Computed values

Silicon on the arsenic site in Ag3AsSe4 (Pmn21) (growth conditions most conducive to defect formation) was studied in r2SCAN+rVV10 with HSE06 band edges, where its defect formation enthalpy with the Fermi energy at midgap equals 0.29 eV.
Within r2SCAN meta-GGA, the Ta2CN(001) surface (P4/mmm) (top layer TaN, then TaC) is found to have an E_vac − E_F of 2.98 eV.